DFT results

At the rev-vdW-DF2//r²SCAN+rVV10 level, the removal of one surface atom as Cu(g) on Cu(110) + 5.6 I/nm² (adsorbed on the bare surface) (0.72 nm² cell) (remark: not checked against measurements; an upper bound) shows a removal energy (at the easiest site found, with any ligands taken from the surface) of 3.68 eV.